[HSE06 hybrid DFT] CaMgCu2P2 (P-3m1) (remark: doubtful): calculated band-gap energy = 0.24 eV
[DFT-LDA] HfNbMo₂S₈ (P6̄m2, no. 187): calculated band-gap energy = 0.00 eV
[HSE06 hybrid DFT] Rb₂PdF₃Cl (Amm2, no. 38), on the lattice of K2PdF3Cl: calculated band-gap energy = 3.40 eV
[DFT-LDA] BaAl2O4 (P6322), -2.4% biaxial strain in the (0001) plane: calculated band-gap energy = 4.03 eV; vs experiment: unstrained BaAl2O4 (P63): band gap = 5.8 eV (approximate)
[DFT-LDA] V₃PtN (Pm3̄m, no. 221): calculated band-gap energy = 0.00 eV
[HSE06 hybrid DFT] Pd₃In (Fm3̄m, no. 225), on the lattice of Pd3Al: calculated band-gap energy = 0.00 eV
[LAK] C₅H₃I₂N (Fmm2, no. 42), +0.75% uniaxial strain along [100]: calculated band-gap energy = 3.46 eV
[DSH] Al₂TeS₄ (C2/m, no. 12), +3% shear strain between [010] and [100]: calculated band-gap energy = 2.91 eV
[DFT (PBEsol)] GaAl5P4As2 (Cm), -1% biaxial strain in the (001) plane: calculated band-gap energy = 1.40 eV
[r2SCAN meta-GGA] Mo4Cu3 (Fmmm), +3.6% uniaxial strain along [001], other dimensions held: calculated band-gap energy = 0.00 eV
[OFR2] TiCo₄Pt (F4̄3m, no. 216), -1.5% biaxial strain in the (111) plane (remark: doubtful): calculated band-gap energy = 0.00 eV
[HSE06+D3(BJ)] HfZr3S3Se5 (Cm): calculated band-gap energy = 1.14 eV